Computed values

| Crystal | Space group | Case | Method | Result |
|---|---|---|---|---|
| LiSr2NSe | P4/mmm | - | HSE | strong optical absorption onset E_onset at 10 μm⁻¹ 2.955 eV; R(589 nm) 18.02 %; 589 nm refractive index 2.467; extinction coefficient at 589 nm 0.129; 193 nm refractive index 1.952; extinction coefficient at 193 nm 1.206 |
| Cs2KAlCl6 (cesium potassium aluminum chloride) | Fm-3m | constrained to the Cs2KScCl6 lattice | HSE | calculated minimum direct energy gap 5.713 eV |
| Zr2TiSe3Te3 | P3m1 | - | rVV10 | bulk modulus B 32 GPa |
| CdTaN2 (cadmium tantalum nitride) | P4/mmm | - | TPSS | calculated bandgap energy 0.00 eV |
| Ca2ThS4 | Cmmm | -4.5% uniaxial strain along [001] | PET-MAD-S 1.6 (machine-learned potential) | energy relative to the unstrained structure 19.05 meV per atom; longitudinal stress in uniaxial tension (+) or compression (−) -5.005 GPa |
| Pt-Ni-Co compound PtNi2Co3 | P4/mmm | - | r²SCAN | formation energy from the elements -0.01 eV per atom |
| Cs2PbH4 (cesium lead hydride) | I4/mmm | - | HSE | volume 24.6 Å³ per atom |
| monoclinic Ba2BiTaO6 | - | (100) biaxial strain, ε = +3% | r²SCAN | lowest optical phonon frequency at Γ (imaginary shown as negative) -108.0 cm^-1; average high-frequency dielectric constant 5.180; isotropically averaged refractive index n(λ → ∞) 2.276 |
| Sr3Cr2O6 (strontium chromium oxide) | I4/mmm | - | BEEF-vdW | magnetic moment per atom 0.55 μB per atom |
| SrSc2O4 (strontium scandium oxide) | Cmcm | - | SevenNet-l3i5 (machine-learned potential) | formation energy from the elements -3.32 eV per atom |
| FrRbKH3 (francium rubidium potassium hydride) | C2/m | - | r2SCAN+rVV10 | volume 27.0 Å³ per atom |
| ordered Ba0.25Sr0.75S0.25Se0.75 | Pmmm | - | PET-MAD-S 1.6 (machine-learned potential) | bulk modulus B 45 GPa |
| ordered Cs0.5K0.5HS | Pm | (100) biaxial strain, ε = +2% | HISS | calculated minimum direct energy gap 4.540 eV |
| Zr2TiGa | P4/mmm | - | SevenNet-l3i5 (machine-learned potential) | lowest optical phonon frequency at Γ (imaginary shown as negative) 104.5 cm^-1 |
| BaCu2Al | R-3m | - | HSE | volume 23.6 Å³ per atom |
| Ti-Mo-Au compound Ti5MoAu2 | P-4m2 | - | PET-OMat-S (machine-learned potential) | bulk modulus B 150 GPa |